Calculated properties

Nb4Si3 (space group I4/mmm) | r2SCAN | density: 6.751 g/cc | ⟨d_NN⟩: 2.718 angstrom | unit-cell edge length a: 3.395 angstrom | lattice constant c: 19.46 angstrom | Si-site bond distance averaged over the first neighbor shell: 2.896 angstrom
Mg2ScMoO6 (space group C2/m) | PBEsol | density: 4.338 g/cc | ⟨d_NN⟩: 1.981 angstrom | unit-cell edge length a: 9.206 angstrom | b lattice parameter: 5.553 angstrom | lattice constant c: 5.156 angstrom | conventional unit cell angle β: 124.0 deg
NiPt2Zr (space group I4/mmm) | PBEsol | density: 14.90 g/cc | ⟨d_NN⟩: 2.755 angstrom | unit-cell edge length a: 3.896 angstrom | lattice constant c: 7.933 angstrom | average distance from the Zr site to its 12 nearest neighbors: 2.772 angstrom
Al3In4N4P3 (space group Imm2) | r²SCAN+rVV10 | density: 4.773 g/cc | ⟨d_NN⟩: 2.175 angstrom | unit-cell edge length a: 3.660 angstrom | b lattice parameter: 3.661 angstrom | lattice constant c: 35.78 angstrom | In-site bond distance averaged over the first neighbor shell: 2.189 angstrom
Pt2Co7Y3 (space group R-3m) | PBEsol | density: 9.987 g/cc | ⟨d_NN⟩: 2.580 angstrom | unit-cell edge length a: 4.986 angstrom | lattice constant c: 24.78 angstrom | average distance from the Pt site to its 6 nearest neighbors: 2.566 angstrom
NbNi3 (space group R-3m) | r2SCAN | density: 9.252 g/cc | ⟨d_NN⟩: 2.511 angstrom | unit-cell edge length a: 5.094 angstrom | lattice constant c: 19.33 angstrom | minimum distance from Ni to any other atom: 2.473 angstrom
WSi8 (space group I4/mmm) | r2SCAN | density: 5.543 g/cc | ⟨d_NN⟩: 2.608 angstrom | unit-cell edge length a: 8.468 angstrom | lattice constant c: 3.413 angstrom | average distance from the Si site to its 12 nearest neighbors: 2.691 angstrom
Bi2Zr3P (space group Cmcm) | r2SCAN | density: 8.811 g/cc | ⟨d_NN⟩: 2.785 angstrom | unit-cell edge length a: 3.630 angstrom | b lattice parameter: 10.49 angstrom | lattice constant c: 14.31 angstrom | average distance from the P site to its 7 nearest neighbors: 2.793 angstrom
NaK2NF6 (space group Fm-3m) | HSE06 | density: 2.867 g/cc | ⟨d_NN⟩: 2.055 angstrom | unit-cell edge length a: 8.097 angstrom | average distance from the K site to its 12 nearest neighbors: 2.872 angstrom
Nb2SSe3 (space group P3m1) | r²SCAN+D3(BJ) | density: 5.847 g/cc | ⟨d_NN⟩: 2.554 angstrom | unit-cell edge length a: 3.425 angstrom | lattice constant c: 12.71 angstrom | average distance from the Nb site to its 6 nearest neighbors: 2.566 angstrom
HfSi3S8 (space group C2/m) | r2SCAN | density: 3.938 g/cc | ⟨d_NN⟩: 2.286 angstrom | unit-cell edge length a: 11.65 angstrom | b lattice parameter: 6.893 angstrom | lattice constant c: 5.453 angstrom | conventional unit cell angle β: 90.22 deg
SrAg2O2 (space group P-3m1) | PBEsol | density: 7.215 g/cc | ⟨d_NN⟩: 2.398 angstrom | unit-cell edge length a: 3.602 angstrom | lattice constant c: 6.869 angstrom | average distance from the Ag site to its 7 nearest neighbors: 2.629 angstrom
FePtNi2Si5 (space group Imm2) | PBEsol | density: 7.068 g/cc | ⟨d_NN⟩: 2.304 angstrom | unit-cell edge length a: 3.792 angstrom | b lattice parameter: 3.807 angstrom | lattice constant c: 16.56 angstrom | average distance from the Fe site to its 8 nearest neighbors: 2.354 angstrom
CoCuAl6 (space group P-6m2) | r2SCAN | density: 4.103 g/cc | ⟨d_NN⟩: 2.434 angstrom | unit-cell edge length a: 4.207 angstrom | lattice constant c: 7.509 angstrom | average distance from the Co site to its 11 nearest neighbors: 2.595 angstrom
GaPt2Hg2 (space group C2/c) | r2SCAN | density: 14.90 g/cc | ⟨d_NN⟩: 2.594 angstrom | unit-cell edge length a: 9.715 angstrom | b lattice parameter: 5.259 angstrom | lattice constant c: 7.601 angstrom | conventional unit cell angle β: 98.80 deg
Al8Ru2Ni3Rh3 (space group P4/mmm), P4/mmm ordered phase, 83% dissimilar pairs | r2SCAN | density: 7.364 g/cc | ⟨d_NN⟩: 2.544 angstrom | unit-cell edge length a: 4.186 angstrom | lattice constant c: 11.62 angstrom